| Compound | Space group | System | Functional | Remark | Result |
|---|---|---|---|---|---|
| (101) face of α-cristobalite (SiO2) bearing 4.9 single silanols (≡Si–OH) per square nanometre | - | reaction Al-O-H* + SiH(NMe2)3 → Al-O-SiH(NMe2)2* + HNMe2 (next cycle's ligand exchange; following O-H* + AlMe3 → O-AlMe2* + CH4 and then O-AlMe2* + H2O → O-AlMe(OH)* + CH4 and then O-AlMe(OH)* + H2O → O-Al(OH)2* + CH4; the grafted Al is bonded to one O and one OH of the surface), 1.63 nm² cell | RPBE//r²SCAN+rVV10 | r2SCAN+rVV10 missed its lab check on barriers; the saddle covers only part of the step; the starting surface has a lower form | E_act (adsorbed reactants → TS) 0.77 eV; transition-state energy relative to the separated reactants 0.91 eV; activation barrier for the reverse reaction, starting from the adsorbed products 1.04 eV; overall E_a (max. rise from any state to a later state, incl. desorption) 0.91 eV |
| diamond cubic Si | Fd-3m | In on Si's site next to Zn on Si's site, net spin 1 μB at charge 0 and 0 μB at charge -1 | HISS | such values missed their lab check | photon energy of vertical emission on electron capture at charge 0, if radiative 0.96 eV; vertical absorption energy for exciting an electron from the defect at charge -1 to the conduction band 1.17 eV; vertical emission energy for radiative capture of a hole by the defect in charge state -1 0.25 eV; vertical valence-band-to-defect transition energy, initial charge 0 0.46 eV |
| Si4O5N2/Si(001) stack | - | Si atom (bonded to 3 O at 1.59 to 1.63 Å and 1 N at 1.72 Å; 3.0 Å from the defect's centre; 0.9 Å into the amorphous Si4O5N2 from the interface) at an N vacancy (charge 0; spin moment 1 μB; 3.0 Å into the amorphous Si4O5N2 from the interface) in a stack | HSE06 ΔSCF | atoms' shifts narrowly missed their lab check; one small model of the interface; the mean of any spin-split line; atoms move off their sites; the frozen core made Si's shifts 12% too large in test molecules | defect-induced shift in the Si 2p binding energy of the same atom 0.42 eV |
| monoclinic HfO2 | - | Sn_Hf–H_i, net spin 1 μB at charge 0 and 0 μB at charge -1, in a metastable form at charge -1 | DD-r²SCAN | one charge is never the lowest (negative U); the host also self-traps holes; such barriers missed their lab check, and real ones can be far lower | Marcus barrier height for hole trapping at the defect with charge -1 2.31 eV |
| amorphous In-Zn oxide (In:Zn = 2:1) | - | In atom (bonded to 6 O; 3.80 Å from the defect) at an O vacancy (charge +2; the missing O was bonded to 3 In; nearest metals In at 2.1 Å, In at 2.5 Å, In at 2.8 Å, Zn at 3.0 Å and Zn at 3.3 Å) | r²SCAN | such values missed their lab check, which had only other elements; a learned potential made the glass; includes a lasting rearrangement of the glass; the sign means little, as η is near 1 | ¹¹⁵In quadrupole coupling C_Q (eQV_zz/h) -174 MHz; η (EFG) 0.98 |
| In2O3 in the amorphous state | - | In atom (neighbours O at 2.09, 2.23, 2.24, 2.34 and 2.58 Å; H at 1.83 Å; nearest metal In at 3.19 Å; 1.83 Å from the defect) at an O vacancy with one H 3.3 Å away (charge -1; as H on metal; the missing O was bonded to 3 In; the metals nearest to the vacant site are In at 1.4 Å, In at 1.9 Å, In at 2.3 Å, In at 3.1 Å and In at 3.8 Å) | r²SCAN | such values missed their lab check, which had only other elements; a learned potential made the glass; metals trap two of the electrons, and in HSE06 such forms are almost never as stable as charge +1; the sign means little, as η is near 1 | ¹¹⁵In quadrupole coupling C_Q (eQV_zz/h) 321 MHz; η (EFG) 0.90 |
| clean β-Mo2N (001) surface | - | ordered monolayer of the thiol C4H10S (R-SH → RS* + ½ H2, R = butyl), 5.54 molecules per nm², 1 per cell | BEEF-vdW on rev-vdW-DF2 geometries | this kind of calculation missed its lab check; r2SCAN+rVV10's magnetism here may be an artefact; such changes were mostly too negative | work function shift relative to the uncoated surface -1.19 eV |
| In substituting for Hf near the a-HfO2/a-InGaZn4O7 interface | - | 6.0 Å into the amorphous HfO2 from interface 2, at a site bonded to 6 O | HSE06 | one site in one model; involves a charge at which the stack's own anions bond to each other; this method missed its lab check | effective electron correlation energy, U_eff, of the defect in charge state 0 -0.79 eV |
| TiC | Fm-3m | bound I–vacancy pair, with the vacancy on the Ti site,, I next to 6 C, including the vacancy's formation, I taken from I2 gas, removed Ti referred to the pure element | RPBE on rescaled r²SCAN geometries | not checked against measurements | solution energy E_sol excluding zero-point energy 9.90 eV; solution energy including r2SCAN zero-point energy 9.92 eV |
| zinc-blende GaAs | F-43m | Ir on Ga's site, charge +1, 1 unpaired electron | r²SCAN | rough, as its electronic state depends on the k-points | on-site force constant of Ir along the softest direction 15.6 eV/Å²; intermediate principal on-site spring constant k_mid of iridium 16.0 eV/Å²; on-site IFC of Ir (stiffest axis) 16.0 eV/Å² |
| GaF3(01-12) with a single extra GaF3 formula unit | - | reaction Ga(NH3)2* + 3 F* → GaF3(NH3)2(g) at the added Ga atom (originally bonded to 6 F), 2.01 nm² cell | ωB97M-V//r²SCAN+rVV10 | not checked against measurements; a state may be metastable | energy cost of releasing the etch product from the surface into the gas phase 3.63 eV |
| alpha-Al2O3 | R-3c | Cu_Al defect, net spin 2 μB at charge 0 and 1 μB at charge -1 | HSE06 | such values missed their lab check | 0 K emission peak width (FWHM) for capture of a CBM electron by the 0 charge state 0.71 eV; emission linewidth at 0 K for hole capture by the -1 charge state 0.66 eV |
| 3C-SiC | F-43m | Mn_Si defect, 3C polytype, charge +1, spin 1, about Td symmetry, nucleus: C with 4 Si at 1.88 to 1.89 Å, 4.75 Å from the atom with the most spin, mean of 12 alike | DD-PBE0 on HSE06 geometries | may be spin-contaminated | isotropic ¹³C hyperfine coupling constant -0.09 MHz; dipolar ¹³C hyperfine coupling constant T (A∥ = a_iso + 2T) -0.29 MHz; spin density integrated over the atom's Voronoi cell -0.008 electrons |
| amorphous In-Ga oxide (In:Ga = 1:2) | - | O atom (bonded to 3 In; 3.11 Å from the defect) at an O vacancy holding one H (charge -1; as H on metal; the missing O was bonded to 1 In and 2 Ga; nearest metals Ga at 1.8 Å, In at 2.1 Å, Ga at 2.4 Å, In at 3.0 Å and Ga at 3.6 Å) | r²SCAN | such values missed their lab check; a learned potential made the glass; it may ionize in a larger cell; metals trap two of the electrons, and in HSE06 such forms are almost never as stable as charge +1 | oxygen-17 quadrupolar coupling C_Q 3.53 MHz; η (EFG) 0.39 |
| Ru | P63/mmc | free-standing (10-10) slab, 1.17 nm thick,, 10 atomic layers, both faces Ru-terminated and cut 0.78 Å above the next layer, with 8.7 H atoms/nm² adsorbed in an ordered layer on the top face, 300 K, current along [1-210] | RPBE on rescaled r²SCAN geometries | not checked against measurements; functionals differ widely on its moments | ballistic Landauer conductance per width 18.5 G₀/nm; ballistic Landauer conductance per cross-sectional area G/A 1.21 ×10¹⁵ S/m²; conductance per unit cross section relative to bulk in the ballistic limit 0.842; conductivity normalised by its bulk value at the same constant τ 0.587; majority-spin fraction of the ballistic conductance 51 %; fraction of the adsorbate-free film's ballistic conductance along the same lattice direction 0.903 |
| reaction AlH2(Me-amd)* → AlH2* + Me-amd* on Al-terminated Ni2Al3(10-11) | - | Me-amd: N,N'-dimethylacetamidinate | harmonic transition-state theory on rev-vdW-DF2 | this method missed its lab check on barriers; the barrier may be far too high, as the path may not begin at the reactant's lowest pose; no saddle, as the path falls straight to the products | log10 k_fwd (s⁻¹) at 200 °C 7.5; log10 k_fwd (s⁻¹) at 300 °C 8.6; log10 k_fwd (s⁻¹) at 400 °C 9.4; log₁₀(k_−1/s⁻¹), reverse step, per site with θ = 1 for each reacting adsorbate, T = 300 °C 7.9; log10 of the reaction probability per incident gas molecule at 300 °C 0.0 |
| WC | P-6m2 | dissolved Be, rich limits set by the pure elements or spontaneous vacancies, ignoring other compounds | PBEsol on r²SCAN geometries | the same calculation in r2SCAN missed its lab check; may not be converged with the cell's size; this route is in doubt | equilibrium activation energy for diffusion by the W vacancy mechanism, relative to its most stable site (W-rich limit) 13.24 eV; activation energy for W-vacancy-mediated diffusion at equilibrium under C-rich conditions, referenced to the most stable site 12.26 eV |
| product complex for the gas-phase silylation reaction Al(CH3)3 + Si2Cl6 → Al(SiCl3)(CH3)2 + SiCl3CH3 | - | singlet | PBE0-D3(BJ)//ωB97X-D3(BJ) | not checked against measurements | enthalpy relative to the separated reactants at 298 K -79.7 kJ/mol |
| tetragonal P42/nmc phase of Hf0.5Zr0.5O2 with Mg on 3.12% of the cation sublattice, 1.56% of O sites vacant for charge compensation and a further 1.56% vacant without compensation | - | stress-free, one quasi-random Zr16Hf15MgO62 cell | r²SCAN+rVV10 | - | average Bader charge per Mg atom 1.77 e; average Bader charge per Hf atom 2.73 e; average Bader charge per Zr atom 2.62 e; average Bader charge per O atom -1.37 e |
| hydrogen-passivated (2×1) reconstruction of the germanium (001) surface, outside the reaction site | - | reaction SiHCl3(g) → SiHCl2* + Cl* (dissociative adsorption; SiHCl2 goes to the Ge atom and Cl to the Ga atom) at the two atoms of one dimer (bare Ge and bare Ga), 2.56 nm² cell | transition-state theory on rev-vdW-DF2//r²SCAN+rVV10 | r2SCAN+rVV10 missed its lab check on barriers | log₁₀ of the rate of crossing the barrier from the gas, per free site, in s⁻¹, at p = 1 Torr and T = 300 °C -0.7; log₁₀ of the rate of crossing the barrier from the gas, per free site, in s⁻¹, at p = 1 Torr and T = 400 °C -0.4; log₁₀ of the rate of crossing the barrier from the gas, per free site, in s⁻¹, at p = 1 Torr and T = 500 °C -0.2; log k (base 10, s⁻¹) referenced to the adsorbed state, T = 300 °C 7.3; log k (base 10, s⁻¹) referenced to the adsorbed state, T = 400 °C 8.0; log k (base 10, s⁻¹) referenced to the adsorbed state, T = 500 °C 8.5 |
| decomposition of surface-bound MoOCl3 to surface-bound MoOCl2 and Cl on Mo(110) with 10.7 coadsorbed Si atoms per nm² | - | 1.12 nm² cell | r²SCAN+rVV10//rev-vdW-DF2 | the same calculation in rev-vdW-DF2 missed its lab check on clean surfaces' barriers; the surface itself rearranges | transition-state energy relative to the adsorbed reactant 0.34 eV |
| aqueous protolysis reaction [Ga(C3H4N2)2(H2O)4]³⁺ ⇄ [Ga(C3H4N2)2(OH)(H2O)3]²⁺ + H⁺ | - | ligand, in any protonation state: imidazole | ωB97M-V/SMD//B3LYP-D4 with 12 explicit outer waters | this method missed its lab check; the method's mean absolute error on like measurements is 1.6 log units | acidity constant pK_a at 25 °C 3.0; standard molar Gibbs energy of reaction at 25 °C 17.3 kJ/mol |
| the reaction TiCl* + H* → Ti* + HCl* on Si/Ti-terminated Ti5Si3(0001) | - | - | harmonic transition-state theory on rev-vdW-DF2 | this method missed its lab check on barriers; the program warned about an electronic state; the path's real top is probably higher; probably too high; only an estimate, as no saddle converged | log10 of the forward rate constant in s⁻¹ at 200 °C, per site at unit coverages -21.8; log10 of the forward rate constant in s⁻¹ at 300 °C, per site at unit coverages -15.3; log10 of the forward rate constant in s⁻¹ at 400 °C, per site at unit coverages -10.7; log₁₀(k_−1/s⁻¹), reverse step, per site with θ = 1 for each reacting adsorbate, T = 300 °C 12.5 |
| amorphous In-Ga-Zn oxide (In:Ga:Zn = 1:4:1) | - | Ga atom (bonded to 6 O at 1.88 to 2.04 Å), defect-free, quenched sample 3 | LAK on r²SCAN geometries | such values missed their lab check; a learned potential made the glass; the sign means little, as η is near 1 | NQCC C_Q for Ga-71 11.1 MHz |
| the reaction cyclo[C(CH3)(O)CHCHCHCH]* + O* → cyclo[C(CH3)(O)CHCCHCH]* + OH* on Rh(100) | - | - | RPBE//rev-vdW-DF2 | - | reaction barrier referenced to the separately adsorbed reactants 1.53 eV |
| Nb(CH3)3Cl2···SiF2 reactant complex on the gas-phase insertion pathway to Nb(SiF2CH3)(CH3)2Cl2 | - | singlet | PBE0-D3(BJ)//ωB97X-D3(BJ) | not checked against measurements | enthalpy relative to the separated reactants at 298 K -20.4 kJ/mol |
| parallel-oriented vdW heterobilayer of PtS2 on GaS whose stacking order changes from AbbA BcA to AbbA CaB by in-plane translation | - | sites lettered from the bottom, anions in capitals, strained to a common lattice | optB86b-vdW | not checked against measurements; this method probably binds layers somewhat too strongly | interlayer binding energy (in AbbA BcA stacking) 20.78 meV/Å²; sliding barrier out of AbbA BcA stacking 19.25 meV per unit cell; sliding barrier per area (out of AbbA BcA stacking) 1.746 meV/Å²; sliding barrier out of AbbA CaB stacking 15.68 meV per unit cell |
| TiN(001)–amorphous Al2O3–TiN(001) junction | - | Ti atom (bonded to 1 O at 1.97 Å and 5 N at 2.05 to 2.21 Å; bonded to the added O; in the electrode's outer plane) at interstitial O (1.9 Å into the amorphous Al2O3 from the electrode's outer plane) in a stack | PBEsol ΔSCF on r²SCAN geometries | atoms' shifts narrowly missed their lab check; one small model of the interface; the stack has a lower, rebuilt form; includes a wider rearrangement of the stack | Ti 2p3/2 XPS peak position in binding energy (E_F = 0, calibrated to one measured peak) 455.77 eV; Ti 2p binding energy shift with respect to the average peak position within the electrode without the defect 0.16 eV; initial-state term of the Ti 2p XPS chemical shift, measured from the mean peak position within the electrode of the model without the defect 0.25 eV; ΔE_B(Ti 2p), final-state component, with zero at the mean line inside the electrode of the defect-free stack -0.09 eV |
| gaseous Co(C8H12)(C9H7) (C8H12 has SMILES CC1=C(C)C(C)=C1C, C9H7 has SMILES c1cc[c-]2cccc2c1) | - | from the crystal with space group P21, 2 formula units per primitive cell | rev-vdW-DF2 | - | smallest harmonic vibrational wavenumber ν̃_min 8 cm⁻¹ |
| near-interfacial O_i defect in an a-HfO2/a-SiO2 stack | - | 1.3 Å into the amorphous HfO2 from interface 1, bonded to 3 Hf at charge +1, bonded to 1 Hf + 1 Si at charge -2 | r²SCAN | one site in one model; shallow levels aren't counted; includes a wider rearrangement of the stack; the defect moves or rebonds away from this site; its depth differs with its charge | thermodynamically stable charge state with E_F at the valence band maximum of amorphous HfO2 0.00 e; equilibrium charge state at E_F = E_C in a-HfO2 -2 e |
| alpha-SnO | - | F_O–N_O, charge 0, atom: F with 4 Sn at 2.30 to 2.44 Å, 3 O at 2.57 to 2.64 Å and 1 N at 2.75 Å, part of the defect | r²SCAN | - | ground-state Bader charge of F -0.84 e |
| AlN | - | Y_Al–V_Al, charge -1, spin 1, about Cs symmetry, nucleus: Y with 5 N at 2.10 to 2.59 Å, part of the defect, 4.19 Å from the atom with the most spin | DD-PBE0 on HSE06 geometries | - | spin density integrated over the atom's Voronoi cell 0.005 electrons |